Calculated properties

Crystal & Case & Method & Remark & Stable charge across the gap of GaN [e] \\
\hline
Mg on Ga's site near the interface of Al2O3 on GaN(0001) & 0.6 Å into the GaN from interface 1, the Ga face, (0001), of GaN against Al2O3 & TASK & one site in one model; shallow levels aren't counted & -1 \\
a Ga dangling bond (backed by three N) with Mg in place of the Ga near the interface of Si3N4 on the polar faces of GaN & 0.6 Å into the GaN from interface 1, the Ga face, (0001), of GaN against Si3N4 & hybrid DFT (HSE06) & one site in one model; shallow levels aren't counted & 0.00 \\
gallium dangling bond back-bonded to three N atoms with an H atom added, near the interface of SiO$_{2}$ on the polar faces of GaN & 0.6 Å into the GaN from interface 1, the Ga face, (0001), of GaN against SiO2 & HISS & one site in one model; shallow levels aren't counted; a lower structure may be missing; a form with H as a separate proton is probably lower & 0.00 \\
C on N's site with added H near the interface of pseudomorphic Al0.25Ga0.75N on GaN(0001) & 3.6 Å into the Al0.25Ga0.75N from interface 1, the Ga face, (0001), of GaN against Al0.25Ga0.75N & DFT (r2SCAN) & one site in one model; shallow levels aren't counted & 0.00 \\